{"compound": "Zn₄Zr₃Li", "space_group": "Im3̄m", "method": "DFT-r2SCAN", "modulus of rigidity (G) [GPa]": 36, "Young's modulus (Y) [GPa]": 96}
{"compound": "In₆Ni₂₁MgN₇", "space_group": "R3̄", "method": "DFT-r2SCAN", "modulus of rigidity (G) [GPa]": 73, "Young's modulus (Y) [GPa]": 196}
{"compound": "Pt₂SmCa", "space_group": "Amm2", "method": "DFT-r2SCAN", "modulus of rigidity (G) [GPa]": 33, "Young's modulus (Y) [GPa]": 87}
{"compound": "Li2Cu2SiTe3Se", "space_group": "Pnma", "method": "DFT-r2SCAN", "modulus of rigidity (G) [GPa]": 22, "Young's modulus (Y) [GPa]": 55}
{"compound": "Re₂MoB", "space_group": "Cmcm", "method": "DFT-r2SCAN", "modulus of rigidity (G) [GPa]": 186, "Young's modulus (Y) [GPa]": 476}
{"compound": "Ca3La2Co6", "space_group": "R-3m", "method": "r²SCAN+rVV10", "modulus of rigidity (G) [GPa]": 21, "Young's modulus (Y) [GPa]": 56}
{"compound": "Ga₂MgTe₄", "space_group": "Pc", "method": "DFT-r2SCAN", "modulus of rigidity (G) [GPa]": 16, "Young's modulus (Y) [GPa]": 41}
{"compound": "Ba₂PN₃", "space_group": "Cmcm", "method": "DFT-r2SCAN", "modulus of rigidity (G) [GPa]": 41, "Young's modulus (Y) [GPa]": 107}
{"compound": "ZnNi₂Mg₅Sb₂Te₄", "space_group": "R3m", "method": "r²SCAN+rVV10", "modulus of rigidity (G) [GPa]": 32, "Young's modulus (Y) [GPa]": 83}
{"compound": "PaNaSb₂", "space_group": "R3̄m", "method": "r²SCAN+rVV10", "modulus of rigidity (G) [GPa]": 19, "Young's modulus (Y) [GPa]": 48}
{"compound": "CoFeLu", "space_group": "Imma", "method": "DFT-r2SCAN", "modulus of rigidity (G) [GPa]": 58, "Young's modulus (Y) [GPa]": 150}
{"compound": "ZnLaSrSbO₆", "space_group": "P1̄", "method": "DFT-r2SCAN", "modulus of rigidity (G) [GPa]": 62, "Young's modulus (Y) [GPa]": 164}
{"compound": "CrTa12O33", "space_group": "C2", "method": "DFT-r2SCAN", "modulus of rigidity (G) [GPa]": 80, "Young's modulus (Y) [GPa]": 210}
{"compound": "Ba2CuTa3O10", "space_group": "P4/mmm", "method": "DFT-r2SCAN", "modulus of rigidity (G) [GPa]": 30, "Young's modulus (Y) [GPa]": 84}
{"compound": "CuAuO2", "space_group": "R-3m", "method": "DFT-r2SCAN", "modulus of rigidity (G) [GPa]": 52, "Young's modulus (Y) [GPa]": 141}
{"compound": "TaAlN₂", "space_group": "P6₃/mmc", "method": "DFT-r2SCAN", "modulus of rigidity (G) [GPa]": 245, "Young's modulus (Y) [GPa]": 586}